Zn on Al's site at the Al core of the 30° Shockley partial in cubic aluminum antimonide (F4̄3m) (Burgers vector 1/6⟨112⟩, line along ⟨110⟩, glide plane (111), core structure: glide set, with its core atoms paired along the line, one defect per 17.5 Å of line) was studied in r2SCAN (remark: this method missed its lab check in Si; includes the potential of a charged line, which depends on the cell), where its dislocation binding energy for a Fermi level 0.14 eV above the valence band maximum, positive if attractive equals 0.91 eV and its dislocation binding energy for a Fermi level 1 eV above the valence band maximum, positive if attractive equals -0.05 eV.
Fe on Ga's site next to Li on Ga's site in beta-Ga2O3 (C2/m) (charge +1, spin 3, on the Ga site with 4 O at a mean 1.84 Å and the Ga site with 6 O at a mean 2.00 Å, about C1 symmetry, nucleus: O with 2 Ga at 1.90 to 2.02 Å and 1 Li at 1.95 Å, 4.61 Å from the atom with the most spin) was studied in HSE06, where its principal component of A(¹⁷O) with the smallest absolute value equals 11.1 MHz, its intermediate-magnitude principal value of the ¹⁷O hyperfine tensor equals 11.4 MHz, its ¹⁷O A-tensor eigenvalue of largest magnitude equals -52.2 MHz and its core spin-polarisation contribution to A_iso(¹⁷O) equals 18.1 MHz.
The recoil ejection of As from the surface of bare In₀.₅Ga₀.₅As(110) slab (kick along the outward normal to As, 2 As-Ga and 1 As-In bonds to the surface, 0.18 Å below the highest atom, 1.46 nm² cell at 0 K, one trajectory at 7.593 eV recoil) was studied in r²SCAN molecular dynamics, where its restoring force on As at 13.38 fs equals 2.53 eV/Å, its restoring force on As at 24.6 fs equals 3.27 eV/Å, its restoring force on As at 40.1 fs equals 2.93 eV/Å, its restoring force on As at 58.76 fs equals 2.40 eV/Å, its restoring force on As at 80.89 fs equals 1.28 eV/Å and its restoring force on As at 106.05 fs equals 0.79 eV/Å.
Within HSE06, interstitial sodium neighboring silicon-site tin in alpha-quartz silica (charge 0, spin 1/2, about C1 symmetry, nucleus: O with 1 Si at 1.59 Å and 1 Sn at 1.99 Å, 1.99 Å from the atom with the most spin) is found to have an isotropic hyperfine interaction with the oxygen-17 nucleus of -99.0 MHz, an electron–nuclear dipolar coupling constant T for ¹⁷O (A∥ = A_iso + 2T) of -27.7 MHz, an e²qQ/h for ¹⁷O of 4.08 MHz, a quadrupole asymmetry parameter of 0.84, an atomic spin population (Voronoi partitioning) of 0.165 electrons and a s-orbital spin population in the atom's PAW sphere of 0.012 electrons.
atomic Al adsorbed on Al-terminated θ-CuAl2(001) precovered with 8.2 F per nm² (1.83 nm² cell) was studied in r²SCAN+rVV10//rev-vdW-DF2 (remark: the same calculation in rev-vdW-DF2 missed its lab check on clean surfaces; the surface itself rearranges; may include a further rebuilding of the surface; the clean surface's cell may differ in width), where its ΔE_ads relative to the clean surface (positive = weaker adsorption) equals 0.35 eV.
Silicon-site germanium neighboring silicon-site beryllium in 4H-silicon carbide (P6₃mc) (4H polytype, charge -1, spin 1/2, on the hexagonal site of Si and the hexagonal site of Si, about C1 symmetry, nucleus: Ge with 4 C at 1.94 to 1.98 Å, part of the defect, 4.84 Å from the atom with the most spin) was studied in HSE06, where its nuclear quadrupole coupling constant C_Q of ⁷³Ge equals 11.7 MHz, its quadrupole asymmetry parameter equals 0.77, its atomic spin population (Voronoi partitioning) equals 0.011 electrons, its p-projected spin magnetization within the atom's PAW sphere equals 0.010 electrons and its d-projected spin magnetization within the atom's PAW sphere equals 0.003 electrons.
the W monomer on Mo(110) with a quarter of the first-layer atoms replaced by Ru was studied in PBEsol (remark: the same calculation in r2SCAN+rVV10 missed its lab check on metal adatoms; the added element's arrangement is assumed), where its adatom binding energy relative to the free atom (negative = bound) equals -7.621 eV.
Within harmonic transition-state theory on RPBE//rev-vdW-DF2, the reaction Ni(CO)4* → Ni(CO)3* + CO* on Ni-terminated δ-Ni2Si(100) (axes b < a < c) precovered with 4.8 I per nm² (slab area 1.05 × 10⁻¹⁴ cm² per cell) (remark: the layer rearranges into a higher form than its reference, and a lower one may exist; it may split as it lands; the saddle has no imaginary mode on a rigid slab; may be too fast, as any rise to the separated fragments isn't counted; the reactant is unbound in this method, so this means little) is found to have a log10 of the forward rate coefficient in s⁻¹ at 200 °C of 12.4, a log10 of the forward rate coefficient in s⁻¹ at 300 °C of 12.4 and a log10 of the forward rate coefficient in s⁻¹ at 400 °C of 12.5.
An O vacancy holding one H (charge 0; as H on metal; the missing O was bonded to 1 Ga and 3 Zn; nearest metals Ga at 2.0 Å, Zn at 2.0 Å, Zn at 2.3 Å, Zn at 2.4 Å and Ga at 3.6 Å) in amorphous Ga-Zn-O with Ga:Zn = 1:2 was studied in r2SCAN (remark: not checked against measurements; a learned potential made the glass; this form is never the stable one in HSE06), where its rms width of the whole ESR spectrum from In, Ga and H hyperfine coupling equals 2.1 mT, its standard deviation σ of the entire In, Ga and H hyperfine pattern in ESR after removing the nucleus with the largest contribution equals 1.5 mT and its fractional spin participation ratio in a supercell of approximately 160 atoms equals 0.042.
Within r2SCAN, interstitial hydrogen neighboring gallium-site calcium in wurtzite gallium nitride (charge 0, atom: N with 3 Ga at 1.89 to 1.90 Å and 1 Ca at 2.22 Å, 2.2 Å from the defect) is found to have a ground-state Bader charge of N of -1.67 e and a change in N Bader charge relative to the perfect crystal of -0.06 e.
Indium at a substitutional site neighboring gold at a substitutional site in diamond cubic silicon (charge -1, spin 1/2, about Cs symmetry, nucleus: Si with 3 Si at 2.33 to 2.36 Å and 1 In at 2.54 Å, 4.57 Å from the atom with the most spin, mean of 2 alike) was studied in DD-PBE0 on HSE06 geometries (remark: the isotropic part lacks core polarization), where its ²⁹Si a_iso equals -9.83 MHz and its anisotropic HF interaction constant b for ²⁹Si (defined by A∥ = a + 2b) equals -4.08 MHz.
Within ωB97X-D3(BJ), the transition state of the gas-phase ligand exchange Ir(hfac)(CO)2 + Al(CH3)3 → Ir(CH3)(CO)2 + Al(hfac)(CH3)2 (singlet path; hfac: hexafluoroacetylacetonate) is found to have a length of the breaking Ir–O bond of 2.09 angstrom, a Mayer bond index of the breaking Ir···O bond of 0.53, a length of the breaking Al–C bond of 2.02 angstrom, a Mayer bond index of the breaking Al···C bond of 0.89, a d(Ir–C) of the forming bond of 2.60 angstrom and a Mayer bond order of the forming Ir-C bond of 0.21.